formula & symmetry & method & a [Å] & c [Å] \\
\hline
indium aluminum gallium nitride (In$_{6}$Al$_{11}$GaN$_{18}$) & P31m & PBE & 5.671 & 16.05 \\
InGaPAs & P3m1 & PBE & 4.125 & 13.65 \\